A-site-ordered perovskite Mn4Cu3YO12 by r2SCAN => energy of formation -1.9 eV/atom